Computed values

We ran r2SCAN meta-GGA on NaAg3SiSe4 (space group P-43m) (in the unit cell of NaAg3TiSe4) and found that its average nearest-neighbor distance ⟨dNN⟩ is 2.500 Å and its mean bond length between the Si site and its 4 nearest neighbours is 2.324 Å.
We ran r2SCAN meta-GGA on tetraindium triselenide (In4Se3) (space group R-3m) (in the unit cell of In4Te3) and found that its average nearest-neighbor distance ⟨dNN⟩ is 2.966 Å and its mean bond length between the Se site and its 6 nearest neighbours is 3.089 Å.
We ran r2SCAN meta-GGA on the cobalt ruthenium silicide Co2RuSi2 (space group I4/mmm) (+2% (001) biaxial strain, out-of-plane dimension fixed) and found that its average nearest-neighbor distance ⟨dNN⟩ is 2.325 Å, its shortest Co–neighbor distance in the first coordination shell is 2.214 Å and its d_max from Co to its first coordination shell is 2.511 Å.
We ran r2SCAN meta-GGA on MoFe8 (space group I4/mmm) (on the lattice of MoCr8) (remark: doubtful) and found that its average nearest-neighbor distance ⟨dNN⟩ is 2.453 Å and its mean bond length between the Fe site and its 14 nearest neighbours is 2.650 Å.
When the strontium manganese arsenide SrMn2As2 (space group P-3m1) (in the unit cell of SrMn2P2) is calculated with DFT (PBEsol), the average nearest-neighbor distance ⟨dNN⟩ is 2.436 Å and the mean bond length between the As site and its 4 nearest neighbours is 2.321 Å.
We ran r2SCAN meta-GGA on Ca2AuP (space group R3m) (on the lattice of Ba2AuP) and found that its average nearest-neighbor distance ⟨dNN⟩ is 3.024 Å.
When Ga3AlN2P2 (space group Cm) (under uniaxial strain of +1.5% in the [010] direction, other dimensions fixed) is calculated with r2SCAN meta-GGA, the average nearest-neighbor distance ⟨dNN⟩ is 2.066 Å, the shortest Ga–neighbor distance in the first coordination shell is 1.973 Å and the d_max from Ga to its first coordination shell is 2.327 Å.
When palladium diphosphide (PdP2) (space group C2/c) (under uniaxial strain of -2.4% in the [001] direction, other dimensions fixed) is calculated with HSE06 hybrid DFT, the average nearest-neighbor distance ⟨dNN⟩ is 2.228 Å, the shortest P–neighbor distance in the first coordination shell is 2.192 Å and the d_max from P to its first coordination shell is 2.322 Å.
When SrPbSSe (space group R3m) (in the unit cell of BaPbSSe) is calculated with DFT (PBEsol), the average nearest-neighbor distance ⟨dNN⟩ is 3.076 Å and the mean bond length between the Sr site and its 6 nearest neighbours is 3.113 Å.
We ran r2SCAN meta-GGA on the lanthanum platinum oxide La4Pt3O8 (space group I4/mmm) (in the unit cell of La4Ni3O8) and found that its average nearest-neighbor distance ⟨dNN⟩ is 2.161 Å and its mean bond length between the Pt site and its 4 nearest neighbours is 1.990 Å.
We ran r2SCAN meta-GGA on AgGa3As2Se2 (space group P-4m2) (in the unit cell of AgAl3As2Se2) and found that its average nearest-neighbor distance ⟨dNN⟩ is 2.468 Å and its mean bond length between the Ga site and its 4 nearest neighbours is 2.446 Å.
When Cu3Zn2Al (space group Cmmm) (on the lattice of Au3Zn2Al) is calculated with r2SCAN meta-GGA, the average nearest-neighbor distance ⟨dNN⟩ is 2.716 Å and the average Cu-site bond length (first coordination sphere) is 2.815 Å.
When Sr2Ga2Al2TeS7 (space group Cm) (under uniaxial strain of +2.4% in the [100] direction, other dimensions fixed) is calculated with r2SCAN meta-GGA, the average nearest-neighbor distance ⟨dNN⟩ is 2.416 Å and the shortest S–neighbor distance in the first coordination shell is 2.267 Å.
We ran r2SCAN meta-GGA on fcc Ir (space group Fm-3m) (+1.6% uniaxial strain along [110], other dimensions held) and found that its average nearest-neighbor distance ⟨dNN⟩ is 2.718 Å, its shortest Ir–neighbor distance in the first coordination shell is 2.718 Å and its d_max from Ir to its first coordination shell is 2.762 Å.
We ran r2SCAN+D3(BJ) on 2Ha-tantalum diselenide ([1-100]–[0001] shear strain: +1.12%) and found that its average nearest-neighbor distance ⟨dNN⟩ is 2.590 Å, its shortest Se–neighbor distance in the first coordination shell is 2.590 Å and its d_max from Se to its first coordination shell is 2.593 Å.
When Y4Te3S4 (space group C2/m) ([100]–[010] shear strain: +3.6%) is calculated with r2SCAN meta-GGA, the average nearest-neighbor distance ⟨dNN⟩ is 2.745 Å, the shortest S–neighbor distance in the first coordination shell is 2.671 Å and the d_max from S to its first coordination shell is 2.761 Å.